Compound	System	Functional	Remark	Result
hydroxylated α-Al2O3(0001) surface with 15.3 bridging OH groups per nm²	F atom (bonded to W; accepting an H bond from O; one of 5 alike) of intact adsorbed WF6, areal coverage of 0.73 per square nanometer	HSE06 ΔSCF on r2SCAN+rVV10 geometries	not checked against measurements; a bond of the surface opens; less sure, as electrons probably drifted into a level that the hole pulls down	core-level F 1s binding-energy shift (relative to F bonded to W in gaseous WF6) -4.08 eV
trimethylsilylated α-cristobalite SiO2(101) (2.4 OSiMe3/nm², 2.4 OH/nm²)	F atom (in CHF2; bonded to C; one of 2 alike) of reacted CF2 (turned into CHF2 (with H from the slab, on C)), areal coverage of 0.61 per square nanometer	r2SCAN ΔSCF on r2SCAN+rVV10 geometries	not checked against measurements; one of several forms of this termination; other products may be lower	core-level F 1s binding-energy shift (relative to F bonded to C in gaseous CF2) -3.33 eV; initial-state part of the F 1s shift (relative to F bonded to C in gaseous CF2) -2.06 eV; final-state (screening) part of the F 1s shift (relative to F bonded to C in gaseous CF2) -1.27 eV
pristine (-111) facet of m-HfO2	F atom (bonded to 3 Hf of the surface) of reacted ClF3 (split into ClF (on O) and 2 × F (on Hf)), areal coverage of 0.76 per square nanometer	HSE06 ΔSCF on r2SCAN+rVV10 geometries	not checked against measurements; other products may be lower	core-level F 1s binding-energy shift (relative to F bonded to Cl in gaseous ClF3, the mean over its unlike such atoms) -2.43 eV
clean Si(100)-p(2×2) surface with asymmetric dimers	F atom (in C4F6, which has no bond to the surface; bonded to C; F-C 1.30 Å; one of 2 alike) of reacted octafluorocyclobutane (split into C4F6 (with no bond to the surface) and 2 × F (on Si)), areal coverage of 0.85 per square nanometer	PBEsol ΔSCF on r2SCAN+rVV10 geometries	not checked against measurements; other products may be lower; less sure, as electrons probably drifted into a level that the hole pulls down	core-level F 1s binding-energy shift (relative to F bonded to C in gaseous C4F8) -0.81 eV